Ba2ZnReO6 in Fm-3m, neutral O vacancy, O-rich by r2SCAN => formation energy 4.8 eV